DFT results

- polar orthorhombic (Pca21) HfO2 with Y on 6.25% of the cation sites and F on 3.12% of the anion sites, 0 GPa, Hf30Y2O62F2 quasirandom supercell, single configuration: PBEsol (remark: not checked against measurements) unit-cell edge length a 5.246 angstrom, unit-cell parameter b 5.036 angstrom, cell length c 5.068 angstrom
- gas-phase dissociative electron attachment e⁻ + WPhCl5 → WPhCl4⁻ + Cl: B2GP-PLYP-D3(BJ)//ωB97X-D3(BJ) (remark: not checked against measurements) reaction threshold energy from thermochemistry at 0 K -0.87 eV
- gas-phase ion-pair formation e⁻ + GaH(OiPr) → Ga(OiPr)⁺ + H⁻ + e⁻: r²SCAN-D4//ωB97X-D3(BJ) (remark: not checked against measurements) reaction threshold energy from thermochemistry at 0 K 9.14 eV
- bare α-quartz SiO2(0001), closed by siloxane bridges, etch step (*O)4Si + HF(g) + NH3(g) → (*O)3SiF + *OH + NH3(g) (HF breaking the Si-O back bond, with NH3 as the proton's relay), 1.44 nm² cell: HSE06-D3(BJ)//r²SCAN+rVV10 (remark: not checked against measurements) co-adsorption energy of the two reactant molecules (negative if bound) -0.92 eV, ΔE on going from isolated reactants to isolated products at the preferred site among those tested -1.00 eV
- amorphous In-Ga-Zn oxide (In:Ga:Zn = 2:1:1), O atom (bonded to 3 In and 1 Zn; 3.08 Å from the defect) at an O vacancy (charge 0; the missing O was bonded to 3 In and 1 Zn; nearest metals Zn at 1.7 Å, In at 1.8 Å, In at 2.2 Å, In at 2.6 Å and Zn at 3.5 Å): r2SCAN (remark: such values missed their lab check; a learned potential made the glass) C_Q(¹⁷O) 1.64 MHz, quadrupolar asymmetry parameter ηQ 0.52
- amorphous InGaZnO4 of low density (5.53 g/cm³), O atom (bonded to 1 In and 2 Ga; 3.04 Å from the defect) at an O vacancy holding two H (charge 0; as two H on metals; the missing O was bonded to 2 In and 2 Zn; nearest metals In at 2.0 Å, Zn at 2.2 Å, In at 2.3 Å, Zn at 2.5 Å and Zn at 3.5 Å): r2SCAN (remark: not checked against measurements; a learned potential made the glass; with the core hole its sign may differ) initial-state O 1s binding energy relative to the average for oxygen in the defect-free film 0.44 eV, O 1s binding energy shift in the initial-state approximation, relative to the same atom without the defect -0.02 eV
- the reaction 2 Ru(CO)5(g) + 3 SiH4(g) → Ru2Si3(s) + 10 CO(g) + 6 H2(g): RPBE//rev-vdW-DF2 (remark: this method missed its lab check, putting depositions too far uphill) reaction energy without zero-point or thermal corrections 3.37 eV, ΔG at 200 °C with each gas at 1 bar -4.00 eV, ΔG at 300 °C with each gas at 1 bar -5.39 eV, ΔG at 400 °C with each gas at 1 bar -6.78 eV
- rearrangement of adsorbed Ta(NH)Cl4 to adsorbed Ta(HCl)NCl3 on the N-terminated (10-11) surface of ε-TaN: RPBE//rev-vdW-DF2 (remark: a bond is so stretched that an adsorbate may be little more than its pieces; the barrier may be too low, as DFT didn't follow the whole path; the barrier may be far too high, as the path may not begin at the reactant's lowest pose) activation energy (Ea) relative to the adsorbed reactant state 2.27 eV
- gas-phase reaction Mo(OEt)5 → Mo(OEt)4 + OEt: a collision-limit estimate on PBE0-D3(BJ) (remark: not checked against measurements) log10(k∞,max/s⁻¹) at 200 °C -10.8, log10(k∞,max/s⁻¹) at 300 °C -5.2, log10(k∞,max/s⁻¹) at 400 °C -1.3
- zinc-blende InAs (F-43m), interstitial F, charge -1, no free-carrier scattering, 1e20 defects/cm³: r²SCAN + T-matrix and Boltzmann transport (remark: this method missed its lab check on dopants that give free carriers; the defect's scattering is probably a little low; the host's gap nearly or wholly closes in this functional) mean phonon-defect scattering rate τ⁻¹ at 0.5 THz from the force-constant perturbation VK alone 0.070 ns⁻¹, mean phonon-defect scattering rate τ⁻¹ at 1 THz from the force-constant perturbation VK alone 2.5 ns⁻¹, mean phonon-defect scattering rate τ⁻¹ at 1.5 THz from the force-constant perturbation VK alone 48 ns⁻¹, mean phonon-defect scattering rate τ⁻¹ at 2 THz from the force-constant perturbation VK alone 25 ns⁻¹
- pristine tungsten (110) surface, one impact of a neutral 25 eV Cl atom, incident at 90° to the surface plane, undeflected path 0.87 and 0.84 Å from W atoms at the top and 2.1 Å below it, respectively, target temperature 0 K, depth increasing inward from the highest host atom: r²SCAN molecular dynamics (remark: one trajectory, not a mean) projectile depth after 31.5 fs -1.04 angstrom, projectile depth after 38.7 fs -1.31 angstrom, projectile depth after 45.4 fs -1.77 angstrom, projectile depth after 51.7 fs -2.24 angstrom, projectile depth after 58.2 fs -2.71 angstrom, projectile depth after 64.8 fs -3.17 angstrom
- In-Ga-Zn oxide (amorphous, 5:1:6 metal atomic ratio), In atom (bonded to 6 O; 2.97 Å from the defect) at an O vacancy holding two H (charge +2; as one H on metal and a hydroxyl; the missing O was bonded to 3 In; nearest metals In at 2.0 Å, In at 2.3 Å, In at 2.6 Å, In at 2.9 Å and In at 3.3 Å): HSE06 on r²SCAN geometries (remark: such values missed their lab check, which had only other elements; a learned potential made the glass) nuclear quadrupole interaction constant C_Q(¹¹⁵In) 138 MHz